First-principles data

Compound	Space group	Functional	Result
BaHSeBr	P6$_3$mc	N12	second-order elastic constant C$_{13}$ 10.05 GPa; second-order elastic constant C$_{33}$ 17.69 GPa; second-order elastic constant C$_{44}$ 8.97 GPa; ν$_{VRH}$ 0.385
Cs2PdCdBr6	I4/mmm	GGA-PBEsol	second-order elastic constant C$_{13}$ 7.31 GPa; second-order elastic constant C$_{33}$ 31.20 GPa; second-order elastic constant C$_{44}$ 5.05 GPa; ν$_{VRH}$ 0.292; polycrystalline longitudinal elastic wave velocity v$_l$ 2.454 km s⁻¹; shear sound speed (polycrystalline) 1.331 km s⁻¹
calcium lanthanum manganese arsenide (CaLaMn$_4$As$_4$)	P4/mmm	GGA-PBEsol	second-order elastic constant C$_{13}$ 73.66 GPa; second-order elastic constant C$_{33}$ 102.5 GPa; second-order elastic constant C$_{44}$ 44.28 GPa; maximum site-projected spin moment 1.883 μB; ν$_{VRH}$ 0.309; polycrystalline longitudinal elastic wave velocity v$_l$ 4.770 km s⁻¹
tantalum zinc carbide (Ta$_2$ZnC)	R$\bar{3}$m	HSE	second-order elastic constant C$_{13}$ 104.7 GPa; second-order elastic constant C$_{33}$ 283.6 GPa; second-order elastic constant C$_{44}$ 111.9 GPa; ν$_{VRH}$ 0.275; polycrystalline longitudinal elastic wave velocity v$_l$ 5.048 km s⁻¹; shear sound speed (polycrystalline) 2.812 km s⁻¹
Mg-Ni-Ga compound MgNiGa	I4mm	GGA-PBEsol	second-order elastic constant C$_{13}$ 65.33 GPa; second-order elastic constant C$_{33}$ 106.4 GPa; second-order elastic constant C$_{44}$ 76.05 GPa; ν$_{VRH}$ 0.277; polycrystalline longitudinal elastic wave velocity v$_l$ 5.053 km s⁻¹; shear sound speed (polycrystalline) 2.806 km s⁻¹
LiMgBN$_2$	I$\bar{4}$m2	DFT-LDA	second-order elastic constant C$_{13}$ 67.14 GPa; second-order elastic constant C$_{33}$ 165.1 GPa; second-order elastic constant C$_{44}$ 6.89 GPa; ν$_{VRH}$ 0.387; polycrystalline longitudinal elastic wave velocity v$_l$ 7.667 km s⁻¹; shear sound speed (polycrystalline) 3.293 km s⁻¹
NaRhS2	R3m	BEEF-vdW	second-order elastic constant C$_{13}$ 40.29 GPa; second-order elastic constant C$_{33}$ 92.94 GPa; second-order elastic constant C$_{44}$ 16.23 GPa; ν$_{VRH}$ 0.317; polycrystalline longitudinal elastic wave velocity v$_l$ 5.002 km s⁻¹; shear sound speed (polycrystalline) 2.589 km s⁻¹
Cr-Cu-Ni compound Cr$_2$Cu$_5$Ni	I4/mmm	GGA-PBEsol	second-order elastic constant C$_{13}$ 138.7 GPa; second-order elastic constant C$_{33}$ 196.1 GPa; second-order elastic constant C$_{44}$ 99.66 GPa; maximum site-projected spin moment 3.183 μB; ν$_{VRH}$ 0.332; polycrystalline longitudinal elastic wave velocity v$_l$ 5.349 km s⁻¹